- Ge dangling bond (backed by two O and one Ge) with added NH2 near the interface of GeO2 on Ge(001) (model 2), at a depth of 1.2 Å in amorphous GeO2 from interface 1: DFT-r2SCAN (remark: one site in one model; shallow levels aren't counted; a lower structure may be missing; its depth differs with its charge) charge state stable for all Fermi levels in the Ge band gap 0.00 e
- interstitial H atom near the interface of a HfO2 layer on Ge(001), 0.5 Å into the Ge from interface 2, the lower (001) face of Ge against HfO2, bonded to 1 O at charge +1, bonded to 1 O at charge -1: DFT-HSE06 (remark: one site in one model; shallow levels aren't counted; its depth differs with its charge) charge state stable for all Fermi levels in the Ge band gap 1 e
- O vacancy decorated with 2 F atoms in the interfacial region of Al2O3 on Ge(001), a-Al2O3, 0.4 Å from interface 1 = upper Ge(001) surface in contact with Al2O3: DFT-HSE06 (remark: one site in one model; shallow levels aren't counted) charge state stable for all Fermi levels in the Ge band gap 0.00 e